Simulation summary

| compound | symmetry | functional | result |
|---|---|---|---|
| Ta2Nb2AsN3 | Pmm2, no. 25 | PET-OMat-S (machine-learned potential) | shear modulus (Hill average) 129.9 GPa; Young's modulus (Hill average) 333.5 GPa; Poisson's ratio (Hill average) 0.284; longitudinal speed of sound in a polycrystal 6.295 km/s; transverse speed of sound in a polycrystal 3.458 km/s; elastic Debye temperature 491.9 K |
| In2GeTe | I-42d, no. 122 | PBEsol | shear modulus (Hill average) 19.04 GPa; Young's modulus (Hill average) 49.59 GPa; elastic constant C11 57.84 GPa; elastic constant C12 34.21 GPa; elastic constant C13 33.01 GPa; elastic constant C33 60.13 GPa |